crystal, case, theory, length of the shortest adsorbate-to-surface O-Mo bond [Å]
trifluoroacetylacetone (enol) adsorbed on bare Mo(110), "coverage 0.89 per nm², intact", vdW-DF2, 2.16